Computed values

When YRh$_{4}$Ge$_{2}$ (space group P4$_{2}$/mnm, tetragonal) is calculated with PET-OMAD-S (machine-learned potential), the softest optical mode frequency at q = 0 (negative if unstable) is 82.31 cm⁻¹. We ran DFT-PBEsol on Mg$_{2}$InN (space group R-3m, rhombohedral) and found that its softest optical mode frequency at q = 0 (negative if unstable) is 46.09 cm⁻¹. When V$_{2}$NiCu (space group P4/mmm, tetragonal) is calculated with MACE-MPA-0 (machine-learned potential), the softest optical mode frequency at q = 0 (negative if unstable) is 116.5 cm⁻¹. We ran MACE-MPA-0 (machine-learned potential) on Sc$_{2}$BiS (space group R-3m, rhombohedral) and found that its softest optical mode frequency at q = 0 (negative if unstable) is 112.3 cm⁻¹. We ran PET-MAD-S 1.6+D3(BJ) (machine-learned potential) on AgIn$_{2}$SbTe$_{2}$ (space group Cmc2$_{1}$, orthorhombic) and found that its softest optical mode frequency at q = 0 (negative if unstable) is 21.55 cm⁻¹. When VPt$_{4}$ (space group I4/m, tetragonal) is calculated with MEAM (force field), the softest optical mode frequency at q = 0 (negative if unstable) is 117.6 cm⁻¹. We ran SevenNet-l3i5 (machine-learned potential) on Ca3InN3 (space group Cmcm) and found that its softest optical mode frequency at q = 0 (negative if unstable) is 89.92 cm⁻¹. We ran DFT-PBEsol on Zr$_{2}$Nb$_{2}$C$_{3}$ (space group R-3m, rhombohedral) and found that its softest optical mode frequency at q = 0 (negative if unstable) is 83.19 cm⁻¹. When Pb$_{3}$Sn$_{3}$S$_{2}$Se$_{4}$ (space group P-3m1, trigonal) is calculated with PET-OMAD-S (machine-learned potential), the softest optical mode frequency at q = 0 (negative if unstable) is 28.65 cm⁻¹. When Sr$_{2}$AgBi (space group Fm-3m, cubic) is calculated with PBEsol+D3(BJ), the softest optical mode frequency at q = 0 (negative if unstable) is 69.77 cm⁻¹. We ran DFT-PBEsol on Ni$_{3}$AuSb$_{8}$ (space group R-3, rhombohedral) and found that its softest optical mode frequency at q = 0 (negative if unstable) is 61.67 cm⁻¹. We ran MEAM (force field) on Co$_{3}$Cu$_{2}$ (space group R-3m, rhombohedral) and found that its softest optical mode frequency at q = 0 (negative if unstable) is 74.15 cm⁻¹. When ScNb$_{2}$Si$_{2}$ (space group P4/mbm, tetragonal) is calculated with SevenNet-l3i5 (machine-learned potential), the softest optical mode frequency at q = 0 (negative if unstable) is 127.3 cm⁻¹. When Ti$_{4}$CrAlN$_{2}$ (space group P-6m2, hexagonal) is calculated with DFT-PBEsol, the softest optical mode frequency at q = 0 (negative if unstable) is 78.04 cm⁻¹. We ran DFT-r2SCAN on MnCo$_{5}$Ga$_{2}$ (space group I4/mmm, tetragonal) and found that its softest optical mode frequency at q = 0 (negative if unstable) is 162.5 cm⁻¹. When Sc$_{3}$PtZn$_{3}$Si$_{2}$ (space group P-62m, hexagonal) is calculated with MACE-MPA-0 (machine-learned potential), the softest optical mode frequency at q = 0 (negative if unstable) is 89.69 cm⁻¹. When Sc$_{3}$Rh$_{2}$ (space group P-3m1, trigonal) is calculated with PET-OMat-S (machine-learned potential), the softest optical mode frequency at q = 0 (negative if unstable) is 125.2 cm⁻¹. When Ga2Al3AsSb4 (space group Cm) is calculated with DFT-PBEsol, the softest optical mode frequency at q = 0 (negative if unstable) is 48.59 cm⁻¹. We ran SevenNet-0 (machine-learned potential) on ZrCoC (space group P-62m, hexagonal) and found that its softest optical mode frequency at q = 0 (negative if unstable) is 90.13 cm⁻¹. We ran PET-MAD-S 1.6 (machine-learned potential) on Zr$_{2}$Pt$_{2}$Ga (space group C2/c, monoclinic) and found that its softest optical mode frequency at q = 0 (negative if unstable) is 62.86 cm⁻¹. We ran DFT-PBEsol on Y$_{5}$NiSe$_{4}$ (space group I4/m, tetragonal) and found that its softest optical mode frequency at q = 0 (negative if unstable) is 77.99 cm⁻¹. When Fe3Ni8 (space group C2/m) is calculated with DFT-PBEsol, the softest optical mode frequency at q = 0 (negative if unstable) is 113.6 cm⁻¹. We ran DFT-PBEsol on FeBi$_{2}$SnO$_{6}$ (space group P2$_{1}$/c, monoclinic) and found that its softest optical mode frequency at q = 0 (negative if unstable) is 49.38 cm⁻¹. When TiTa$_{2}$Mo$_{6}$ (space group P-31m, trigonal) is calculated with DFT-PBEsol, the softest optical mode frequency at q = 0 (negative if unstable) is 118.0 cm⁻¹.